formula  space group  case  functional  remark  result
Pd5CuIn4  P4/mmm  -  SG4  doubtful: it includes the strain energy of another functional's geometry  formation energy -0.47 eV per atom
TiNi<sub>4</sub>Au  F-43m, #216  at 7.5 GPa  OFR2  -  density of states within about 0.2 eV of the Fermi level 0.609 states/eV per atom